Simulation summary

formula  space group  case  method  result
ordered Hg0.75Cd0.25S  P-43m, no. 215  on the lattice of Pb3CdS4  PBEsol  reflectance (589 nm) 36.53 %; n at 589 nm 3.070; imaginary refractive index (589 nm) 1.668; n at 193 nm 2.110; imaginary refractive index (193 nm) 1.203
Ti5N4  I4/m, no. 87  -  PBEsol  volume 10 Å³ per atom